Computed values

freestanding ZrO2 membrane with (010) faces and 6 cation layers, derived from the monoclinic P21/c polymorph, with 1 × (3 O → 2 N) substitution on each surface per 27 Å² cell
functional: r2SCAN+rVV10
remark: not checked against measurements
surface stress component parallel to the 5.13 Å lattice vector (positive = tensile): -0.73 N/m
surface stress ⊥ 5.13 Å cell edge (+ tensile, − compressive): 1.61 N/m
shear surface stress abs(f12) (axis 1 along the 5.13 Å lattice vector): 1.18 N/m